{"compound": "Hg₂InF₈", "space_group": "C2/m, monoclinic", "method": "r²SCAN+rVV10 shifted to the HSE06 gap", "n(0)": 2.59, "electronic contribution to the dielectric constant": 6.70, "index of refraction at 589 nm": 1.62, "birefringence in the long-wavelength limit": 1.801, "589 nm birefringence": 0.610, "direct-transition absorption onset at α = 1 × 10⁴ cm⁻¹ [eV]": 0.83}
{"compound": "CsSmGeS₄", "space_group": "P2₁2₁2₁, orthorhombic", "method": "r²SCAN+rVV10", "average Bader charge of Cs [e]": 0.84, "average Bader charge of Sm [e]": 1.98, "average Bader charge of Ge [e]": 1.40, "average Bader charge of S [e]": -1.05}
{"compound": "RbPdScCl₆", "space_group": "P312, trigonal", "method": "r²SCAN+rVV10", "shortest Sc–Cl distance [Å]": 2.49, "shortest Pd–Cl distance [Å]": 2.52, "shortest Rb–Cl distance [Å]": 3.23}
{"compound": "Nb₂Ni₃Ge", "space_group": "P6₃/mmc, hexagonal", "method": "r²SCAN", "partial DOS of Nb 4d states at E_F per eV and Nb atom": 0.75, "partial DOS of Ni 3d states at E_F per eV and Ni atom": 0.36, "partial DOS of Ge 4s states at E_F per eV and Ge atom": 0.022, "partial DOS of Ge 4p states at E_F per eV and Ge atom": 0.15}
{"compound": "Ag₂NiTi₂S₆", "space_group": "P3̄1m, trigonal", "method": "r²SCAN shifted to the HSE06 gap", "n(0)": 3.54, "electronic contribution to the dielectric constant": 12.5, "index of refraction at 589 nm": 3.92, "birefringence in the long-wavelength limit": 0.370, "589 nm birefringence": 0.958, "direct-transition absorption onset at α = 1 × 10⁴ cm⁻¹ [eV]": 1.53}
{"compound": "RbAuUSeS₂", "space_group": "Cmcm, orthorhombic", "method": "r²SCAN+rVV10", "calculated E_g^dir [eV]": 0.84}
{"compound": "Ca₂SeAt₂", "space_group": "R3̄m, rhombohedral", "method": "r²SCAN+rVV10", "m_e* [mₑ]": 0.76}
{"compound": "Mg₂MnN₃", "space_group": "Cmc2₁, orthorhombic", "method": "r²SCAN", "atomic volume [A^3/atom]": 11.7}
{"compound": "ordered Mg₀.₂₅Zn₀.₇₅F₂", "space_group": "Cm, monoclinic", "method": "r²SCAN", "energy separation between the two highest valence bands [eV]": 0.18}
{"compound": "La₄MgNi", "space_group": "F4̄3m, cubic", "method": "r²SCAN", "average Bader volume per La atom [Å3]": 31.4, "average Bader volume per Mg atom [Å3]": 29.1, "average Bader volume per Ni atom [Å3]": 26.1}
{"compound": "Sr₂SnGe₂", "space_group": "Cmmm, orthorhombic", "method": "r²SCAN", "Sn 5s electron count per atom (filled states)": 1.7, "normalized first moment of the occupied Sn 5s projected density of states about E_F [eV]": -6.83, "Sn 5p electron count per atom (filled states)": 3.2, "normalized first moment of the occupied Sn 5p projected density of states about E_F [eV]": -1.82, "Ge 4s electron count per atom (filled states)": 1.5, "normalized first moment of the occupied Ge 4s projected density of states about E_F [eV]": -8.57}
{"compound": "Sr₃RuN₃", "space_group": "Cmcm, orthorhombic", "method": "r²SCAN", "average on-site plus induced spin moment μ_s per Ru [Bohr magnetons]": 1}
{"compound": "Cm2SeF4", "space_group": "R-3m", "method": "HSE", "calculated E_g^dir [eV]": 4.38, "calculated band gap with SOC [eV]": 4.02}
{"compound": "LuAuS₂", "space_group": "P6₃/mmc, hexagonal", "method": "r²SCAN+rVV10", "calculated VBM–CBM gap [eV]": 1.77}
{"compound": "KCaHoBr₆", "space_group": "P3̄1c, trigonal", "method": "r²SCAN+rVV10", "energy separation between the two highest valence bands [eV]": 0.00}
{"compound": "AuSbTe", "space_group": "P21/c", "method": "r²SCAN+rVV10", "partial DOS of Au 5d states at E_F per eV and Au atom": 0.007, "partial DOS of Sb 5s states at E_F per eV and Sb atom": 0.001, "partial DOS of Sb 5p states at E_F per eV and Sb atom": 0.011, "partial DOS of Te 5s states at E_F per eV and Te atom": 0.001, "partial DOS of Te 5p states at E_F per eV and Te atom": 0.033}
{"compound": "C4H6N2O4S", "space_group": "P-1", "method": "r²SCAN+rVV10", "calculated VBM–CBM gap [eV]": 2.63}
{"compound": "bøgvadite (Na₂Ba₂SrAl₄F₂₀)", "method": "r²SCAN", "C44 [GPa]": 32.9, "C55 [GPa]": 21.6, "C66 [GPa]": 25.4, "C15 [GPa]": 3.4, "C25 [GPa]": -1.8, "C35 [GPa]": 0.2}
{"compound": "Tl₂HgUBr₈", "space_group": "P2/m, monoclinic", "method": "r²SCAN+U", "hull distance [meV/atom]": 40, "crystallographic density D_x [g/cm3]": 5.26}
{"compound": "NaTl₂InCl₆", "space_group": "P2₁/c, monoclinic", "method": "r²SCAN+rVV10", "Tl 6s electron count per atom (filled states)": 2.0, "normalized first moment of the occupied Tl 6s projected density of states about the VBM [eV]": -2.66, "Tl 6p electron count per atom (filled states)": 0.7, "In 5s electron count per atom (filled states)": 0.8, "normalized first moment of the occupied In 5s projected density of states about the VBM [eV]": -6.47, "In 5p electron count per atom (filled states)": 1.4}
{"compound": "Y₅AgSn₃", "space_group": "P6₃/mcm, hexagonal", "method": "r²SCAN", "resistivity–mean free path product along the worst axis [×10⁻¹⁶ Ω m²]": 50.8, "transport spin polarisation [%]": 34}
{"compound": "La₅RuZn₂", "space_group": "Pbam, orthorhombic", "method": "r²SCAN", "ε_2^inter(0.5 eV)": 86, "ε_2^inter(0.75 eV)": 49, "ε_2^inter(1 eV)": 41, "ε_2^inter(1.25 eV)": 33, "ε_2^inter(1.5 eV)": 28, "ε_2^inter(2 eV)": 21}
{"compound": "ScHf5Ru4", "space_group": "P4/mmm", "method": "r²SCAN", "Sc 3d electron count per atom (filled states)": 1.9, "normalized first moment of the occupied Sc 3d projected density of states about E_F [eV]": -1.25, "Hf 5d electron count per atom (filled states)": 2.9, "normalized first moment of the occupied Hf 5d projected density of states about E_F [eV]": -2.84, "Ru 4d electron count per atom (filled states)": 7.4, "normalized first moment of the occupied Ru 4d projected density of states about E_F [eV]": -3.00}
{"compound": "BaMnSiSe4", "space_group": "P21/m", "method": "r²SCAN+rVV10 shifted to the HSE06 gap", "n(0)": 2.46, "electronic contribution to the dielectric constant": 6.06, "index of refraction at 589 nm": 2.62, "birefringence in the long-wavelength limit": 0.062, "589 nm birefringence": 0.054, "direct-transition absorption onset at α = 1 × 10⁴ cm⁻¹ [eV]": 2.91}